{"compound": "CoGe2Ni7Si2", "space_group": "Pm", "method": "MGGAC", "density of states within about 0.4 eV of the Fermi energy [states/eV per atom]": 0.437}
{"compound": "In3GaAl2Sb6", "space_group": "Pmm2", "method": "DFT-LDA", "calculated HOMO-LUMO energy gap ΔE_HL [eV]": 0.038}
{"compound": "IrMnSnTi", "space_group": "F-43m", "system": "(110) surface plane, film thickness 4.4 Å", "method": "r²SCAN+rVV10", "remark": "doubtful", "largest on-site spin moment [μ_B]": 3.899}
{"compound": "Al5AsInN5", "space_group": "P3m1", "method": "DFT-LDA", "density of states within about 0.4 eV of the Fermi energy [states/eV per atom]": 0.119}